Simulation summary

HSE gives Cs2RbGdCl6 (Fm-3m) a computed band gap of 6.29 eV.
HSE predicts that YSCl (Pmmn) has a computed band gap of 3.90 eV.